r²SCAN+U run on K2LaTi2OsO9 [P-3m1] finished: magnetic moment = 0.00 Bohr magnetons per atom
r2SCAN run on Fe2AlIrO6 [Pnnm] finished: magnetic moment = 0.00 Bohr magnetons per atom
r²SCAN+rVV10 run on ScGaSb2 [R3m] finished: magnetic moment = 0.00 Bohr magnetons per atom
r2SCAN run on rock salt lanthanum antimonide finished: magnetic moment = 0.00 Bohr magnetons per atom